- C9H7FO (space group P-1): r2SCAN+rVV10 mean atoms-in-molecules (AIM) charge on C 0.15 e, mean atoms-in-molecules (AIM) charge on H 0.08 e, mean atoms-in-molecules (AIM) charge on O -1.22 e, mean atoms-in-molecules (AIM) charge on F -0.69 e
- tetragonal Ag2MgInTe4 (space group I-4): r2SCAN+rVV10 mean atoms-in-molecules (AIM) charge on Ag 0.14 e, mean atoms-in-molecules (AIM) charge on Mg 1.59 e, mean atoms-in-molecules (AIM) charge on In 0.82 e, mean atoms-in-molecules (AIM) charge on Te -0.67 e
- monoclinic Ba6BiP3 (space group P2_1/m): r2SCAN+rVV10 mean atoms-in-molecules (AIM) charge on Ba 1.27 e, mean atoms-in-molecules (AIM) charge on Bi -1.84 e, mean atoms-in-molecules (AIM) charge on P -1.93 e
- monoclinic Fr2HgI4 (space group P2_1/m): r2SCAN+rVV10 mean atoms-in-molecules (AIM) charge on Fr 0.84 e, mean atoms-in-molecules (AIM) charge on Hg 0.40 e, mean atoms-in-molecules (AIM) charge on I -0.52 e
- monoclinic Au2B2Se3S (space group C2): r²SCAN mean atoms-in-molecules (AIM) charge on Au 0.12 e, mean atoms-in-molecules (AIM) charge on B 0.95 e, mean atoms-in-molecules (AIM) charge on Se -0.41 e, mean atoms-in-molecules (AIM) charge on S -0.91 e
- tetragonal Ba2Mn3Sb2O2 (space group I4/mmm): r²SCAN mean atoms-in-molecules (AIM) charge on Ba 1.43 e, mean atoms-in-molecules (AIM) charge on Mn 0.87 e, mean atoms-in-molecules (AIM) charge on Sb -1.31 e, mean atoms-in-molecules (AIM) charge on O -1.43 e
- orthorhombic Ga2GeSe4 (space group Cccm): r²SCAN mean atoms-in-molecules (AIM) charge on Ga 1.07 e, mean atoms-in-molecules (AIM) charge on Ge 0.83 e, mean atoms-in-molecules (AIM) charge on Se -0.74 e
- monoclinic Hf2RhPd (space group C2/m): r²SCAN mean atoms-in-molecules (AIM) charge on Hf 1.64 e, mean atoms-in-molecules (AIM) charge on Rh -1.75 e, mean atoms-in-molecules (AIM) charge on Pd -1.52 e
- tetragonal Th2In (space group I4/mcm): r²SCAN mean atoms-in-molecules (AIM) charge on Th 0.59 e, mean atoms-in-molecules (AIM) charge on In -1.19 e
- Sr4Hf3ZrO12 (space group P-1): r²SCAN mean atoms-in-molecules (AIM) charge on Sr 1.62 e, mean atoms-in-molecules (AIM) charge on Hf 2.68 e, mean atoms-in-molecules (AIM) charge on Zr 2.65 e, mean atoms-in-molecules (AIM) charge on O -1.43 e
- orthorhombic MgZn5 (space group Cmmm): r²SCAN mean atoms-in-molecules (AIM) charge on Mg 1.58 e, mean atoms-in-molecules (AIM) charge on Zn -0.32 e
- rhombohedral SrCoGe2 (space group R-3m): r²SCAN mean atoms-in-molecules (AIM) charge on Sr 1.33 e, mean atoms-in-molecules (AIM) charge on Co -0.33 e, mean atoms-in-molecules (AIM) charge on Ge -0.50 e
- cubic MgPt6Sb (space group Fm-3m): r²SCAN mean atoms-in-molecules (AIM) charge on Mg 1.66 e, mean atoms-in-molecules (AIM) charge on Pt -0.47 e, mean atoms-in-molecules (AIM) charge on Sb 1.18 e
- orthorhombic La3Al9Ge2 (space group Immm): r²SCAN mean atoms-in-molecules (AIM) charge on La 1.28 e, mean atoms-in-molecules (AIM) charge on Al -0.11 e, mean atoms-in-molecules (AIM) charge on Ge -1.42 e
- tetragonal CaLaRh4Ge4 (space group P4/mmm): r²SCAN mean atoms-in-molecules (AIM) charge on Ca 1.43 e, mean atoms-in-molecules (AIM) charge on La 1.58 e, mean atoms-in-molecules (AIM) charge on Rh -0.64 e, mean atoms-in-molecules (AIM) charge on Ge -0.12 e
- tetragonal Ta5VW2 (space group I4/mmm): r²SCAN mean atoms-in-molecules (AIM) charge on Ta 0.23 e, mean atoms-in-molecules (AIM) charge on V 0.47 e, mean atoms-in-molecules (AIM) charge on W -0.81 e
- PdCu5Au4 (space group P4/mmm): r²SCAN mean atoms-in-molecules (AIM) charge on Pd -0.29 e, mean atoms-in-molecules (AIM) charge on Cu 0.34 e, mean atoms-in-molecules (AIM) charge on Au -0.35 e
- SnGeF6 (space group C2/m): r²SCAN mean atoms-in-molecules (AIM) charge on Sn 1.75 e, mean atoms-in-molecules (AIM) charge on Ge 2.80 e, mean atoms-in-molecules (AIM) charge on F -0.76 e
- tetragonal SrIr2SnSb (space group P4/nmm): r²SCAN mean atoms-in-molecules (AIM) charge on Sr 1.42 e, mean atoms-in-molecules (AIM) charge on Ir -1.15 e, mean atoms-in-molecules (AIM) charge on Sn 0.54 e, mean atoms-in-molecules (AIM) charge on Sb 0.33 e
- monoclinic SrNiSi (space group P2_1/c): r²SCAN mean atoms-in-molecules (AIM) charge on Sr 1.35 e, mean atoms-in-molecules (AIM) charge on Ni -0.89 e, mean atoms-in-molecules (AIM) charge on Si -0.46 e
- rhombohedral Rb4PoS (space group R-3m): r2SCAN+rVV10 mean atoms-in-molecules (AIM) charge on Rb 0.76 e, mean atoms-in-molecules (AIM) charge on Po -1.47 e, mean atoms-in-molecules (AIM) charge on S -1.56 e
- triclinic VRe2Se4 (space group P1): r²SCAN mean atoms-in-molecules (AIM) charge on V 1.25 e, mean atoms-in-molecules (AIM) charge on Re 0.57 e, mean atoms-in-molecules (AIM) charge on Se -0.60 e
- Ti2FeNiPd2Al2 (space group P-4m2): r²SCAN mean atoms-in-molecules (AIM) charge on Ti 1.43 e, mean atoms-in-molecules (AIM) charge on Fe -0.90 e, mean atoms-in-molecules (AIM) charge on Ni -1.09 e, mean atoms-in-molecules (AIM) charge on Pd -1.90 e, mean atoms-in-molecules (AIM) charge on Al 1.47 e
- triclinic C19H15NO3S (space group P-1): r2SCAN+rVV10 mean atoms-in-molecules (AIM) charge on C 0.19 e, mean atoms-in-molecules (AIM) charge on H 0.08 e, mean atoms-in-molecules (AIM) charge on O -1.19 e, mean atoms-in-molecules (AIM) charge on N -1.35 e, mean atoms-in-molecules (AIM) charge on S 0.10 e
- In2GaNpCl6 (space group R3): r2SCAN+U mean atoms-in-molecules (AIM) charge on In 0.81 e, mean atoms-in-molecules (AIM) charge on Ga 0.77 e, mean atoms-in-molecules (AIM) charge on Np 2.10 e, mean atoms-in-molecules (AIM) charge on Cl -0.75 e
- rhombohedral CaMg2Au4Al (space group R-3m): r²SCAN mean atoms-in-molecules (AIM) charge on Ca 1.43 e, mean atoms-in-molecules (AIM) charge on Mg 1.59 e, mean atoms-in-molecules (AIM) charge on Au -1.59 e, mean atoms-in-molecules (AIM) charge on Al 1.75 e
- YSc2P3 (space group P-3m1): r²SCAN mean atoms-in-molecules (AIM) charge on Y 1.82 e, mean atoms-in-molecules (AIM) charge on Sc 1.73 e, mean atoms-in-molecules (AIM) charge on P -1.76 e
- triclinic KLiNp2Br8 (space group P-1): r2SCAN+U mean atoms-in-molecules (AIM) charge on K 0.85 e, mean atoms-in-molecules (AIM) charge on Li 0.92 e, mean atoms-in-molecules (AIM) charge on Np 2.01 e, mean atoms-in-molecules (AIM) charge on Br -0.72 e
- orthorhombic Fe3Pt4Zn (space group Pmmm): r²SCAN mean atoms-in-molecules (AIM) charge on Fe 0.85 e, mean atoms-in-molecules (AIM) charge on Pt -0.79 e, mean atoms-in-molecules (AIM) charge on Zn 0.61 e
- AgMnS2 (space group P63/mmc): r²SCAN mean atoms-in-molecules (AIM) charge on Ag 0.33 e, mean atoms-in-molecules (AIM) charge on Mn 1.35 e, mean atoms-in-molecules (AIM) charge on S -0.84 e
- monoclinic CrP4O11 (space group P2_1/c): r2SCAN+U mean atoms-in-molecules (AIM) charge on Cr 1.65 e, mean atoms-in-molecules (AIM) charge on P 3.87 e, mean atoms-in-molecules (AIM) charge on O -1.56 e
- cubic Pt2ZrGa (space group Fm-3m): r²SCAN mean atoms-in-molecules (AIM) charge on Pt -1.20 e, mean atoms-in-molecules (AIM) charge on Zr 1.87 e, mean atoms-in-molecules (AIM) charge on Ga 0.54 e